crystal  space group  system  functional  remark  result
Ga2 Lu1 Ni1  Cmcm  r2SCAN structure, axes a < c < b  r²SCAN  -  ballistic conductance per unit area across the (001) plane 0.358 ×10¹⁵ S/m²; ballistic conductance per unit area across the (100) plane 0.559 ×10¹⁵ S/m²; ballistic conductance per unit area across the (010) plane 0.372 ×10¹⁵ S/m²; ballistic conductance per unit area across the (110) plane 0.540 ×10¹⁵ S/m²; ballistic conductance per unit area across the (101) plane 0.523 ×10¹⁵ S/m²; ballistic conductance per unit area across the (011) plane 0.405 ×10¹⁵ S/m²
single Mg atom on freestanding 1H-MoSe$_2$ monolayer with two adjacent Se column vacancies (four Se atoms missing)  -  -  rev-vdW-DF2 on r2SCAN+rVV10 geometries  not checked against measurements; assumes that the spin changes freely; leaving the opening costs more  activation energy for penetration of the sheet from the site where it lands 0.74 eV; through-plane migration barrier across the sheet from the deepest site 0.94 eV
gas-phase reaction cyclo[C(CO)CHCHCHCH] → cyclo[CCHCHCHCH] + CO  -  -  PBE0-D3(BJ)  not checked against measurements  enthalpy change for the reaction at 298 K 347.3 kJ mol⁻¹; entropy change of the reaction at 298 K and 1 bar 161 J/(mol K)
bare W(110) versus amorphous Si3N4 with 4.3 NH2 and 4.3 NH per nm²  -  initial uptake of dimethylbis(methylcyclopentadienyl)hafnium with no inhibitor, precursor at 10 Pa  transition-state theory on optB88-vdW//r2SCAN+rVV10 (no better than guessing on published processes)  r2SCAN+rVV10 missed its lab check on sticking probabilities; first steps on ideal surfaces, not a film's selectivity; one patch of a glass that a learned potential made; the slab has a lower form; this approach missed its lab check on selectivity; uptake on W(110) may be too high  base-10 logarithm of the uptake rate on W(110) relative to Si$_3$N$_4$ at 150 °C 7.8; base-10 logarithm of the uptake rate on W(110) relative to Si$_3$N$_4$ at 250 °C 7.7; base-10 logarithm of the uptake rate on W(110) relative to Si$_3$N$_4$ at 350 °C 7.6
gaseous AlMe(NMe3)  -  name: methyl(trimethylamine)aluminium  ωB97M-V//ωB97X-D3(BJ)  -  lowest-energy spin multiplicity 1
Br⁻ formation from gaseous NbBr$_4$ by electron-induced ion-pair dissociation, leaving NbBr$_3$⁺  -  -  ωB97M-V//ωB97X-D3(BJ)  not checked against measurements  minimum energy thermochemically required for the reaction at 0 K 8.00 eV
RuOF(ads) on Ru(0001)  -  -  r2SCAN+rVV10//rev-vdW-DF2  the same calculation in rev-vdW-DF2 missed its lab check on binding energies; may be bound too weakly, as this method favours another spin  Gibbs adsorption energy within the harmonic approximation at 200 °C and 10 Pa -3.92 eV; Gibbs adsorption energy within the harmonic approximation at 300 °C and 10 Pa -3.65 eV; Gibbs adsorption energy within the harmonic approximation at 400 °C and 10 Pa -3.38 eV
a-Al$_2$O$_3$ with an OH site density of 7.2 sites/nm²  -  reaction Mo(CO)6 → Mo(CO)5* + CO at a full inhibitor layer of ethanol (bound by EtOH + OH* → C2H5O* + H2O; 5.4 per nm²), less one molecule per cell,, 1.11 nm² cell  r2SCAN+rVV10  not checked against measurements; an unconfirmed saddle; one patch of a glass that a learned potential made; the slab has a lower form  E$_{TS}$ relative to the separated reactants 2.49 eV; activation energy from the adsorbed state 3.24 eV
Si3N4 on the polar faces of GaN  -  Si atom (bonded to 3 N at 1.74 to 1.79 Å and 1 Si at 2.29 Å; 1.5 Å from the defect's centre; 3.4 Å into the amorphous Si3N4 from the interface at the Ga face (0001) of GaN) at an N vacancy (charge +1; 3.7 Å into the amorphous Si3N4 from the interface at the Ga face (0001) of GaN) in a stack  HSE06 ΔSCF  atoms' shifts narrowly missed their lab check; one small model of the interface; includes a wider rearrangement of the stack; the frozen core made Si's shifts 12% too large in test molecules  defect-induced shift in the Si 2p binding energy of the same atom -0.32 eV
gas-phase reaction Zr(SiCl3)Cl3 → ZrCl3 + SiCl3  -  -  ωB97M-V//PBE0-D3(BJ)  not checked against measurements  BDE_298 235.6 kJ mol⁻¹; Gibbs free energy of reaction at 298 K and 1 bar 183 kJ mol⁻¹; Gibbs free energy of reaction at 500 K and 1 bar 144 kJ mol⁻¹; Gibbs free energy of reaction at 700 K and 1 bar 105 kJ mol⁻¹
alpha-quartz SiO$_2$  P3$_2$21  Te$_{\mathrm{O}}$, net spin 1 μB at charge +1 and 0 μB at charge 0  HSE  -  (+/0) donor level above the valence band 2.86 eV; (+/0) donor level below the conduction band 4.96 eV
In1 Li2 Rh1  F$\bar{4}$3m  -  RPBE + Boltzmann transport with electron-phonon scattering  the same calculation in r2SCAN missed its lab check on Hall coefficients for a constant mean free path  ordinary Hall coefficient for ω$_{cτ}$ ≪ 1 at 295 K (R$_H$ < 0 for electrons) 0.902 ×10⁻¹⁰ m³/C; phonon-limited Hall mobility μ$_H$ at 295 K 10 cm²/(V s)